Computed values

| Formula | Space group | System | Method | Remark | Result | observed |
|---|---|---|---|---|---|---|
| orthorhombic ordered Ta0.5Nb0.5Sb | No. 44 | - | DFT-PBEsol | - | calculated electronic band gap 0.00 eV | - |
| monoclinic Co3ZnCr2O8 | No. 5 | - | PBE+U | - | highest spin magnetic moment among all atomic sites 2.680 μB | - |
| trigonal Ta2Nb4C3 | No. 164 | +0.75% [1-100] uniaxial strain | SevenNet-l3i5 (machine-learned potential) | - | energy relative to the unstrained structure 0.586 meV per atom; σ (uniaxial, tension positive) 1.773 GPa | - |
| WReS2Se2 | - | two-dimensional (2D) nanosheet | PET-OMat-S (machine-learned potential) | - | ΔHf -0.48 eV/atom | - |
| trigonal In5GaN6 | No. 156 | uniaxial ε_[0001] = +1%, ε⊥ = 0 | DFT-HSE06 | - | calculated electronic band gap 0.66 eV | - |
| monoclinic ordered Sn0.5Si0.5O2 | No. 3 | biaxial ε∥ = -1.6%, (100) plane | DFT-PBEsol | - | energy relative to the unstrained structure 1.404 meV per atom; average in-plane normal stress (+ tensile, − compressive) -0.834 GPa | - |
| MgCdZn2O4 | Pmm2 | -1% biaxial strain in the (100) plane | HSE06@PBE | - | calculated electronic band gap 2.44 eV | - |
| rhombohedral MgZn6Se7 | No. 160 | - | PET-MAD-S 1.6+D3(BJ) (machine-learned potential) | - | bulk modulus B 61 GPa | - |
| orthorhombic tridymite (SiO2) | C2221 | +1.2% biaxial strain in the (001) plane | HSE06@PBE | - | calculated electronic band gap 7.30 eV | unstrained SiO2 (α-quartz, P3121): band gap = 8.9 eV |
| tetragonal NaLaMn2O6 | No. 123 | +1.6% [110] uniaxial strain | DFT-PBEsol | not the ground state | highest spin magnetic moment among all atomic sites 2.634 μB; energy relative to the unstrained structure 2.100 meV per atom; σ (uniaxial, tension positive) 4.137 GPa | - |
| GaAl2As3 | I-4m2 | +1% uniaxial strain along [001] | DFT-PBEsol | - | wavenumber of the lowest-lying optical phonon at the Brillouin zone centre (negative if imaginary) 77.87 1/cm | - |
| tetragonal ScSiGeNbO8 | No. 119 | - | revTPSS | - | calculated electronic band gap 3.14 eV | - |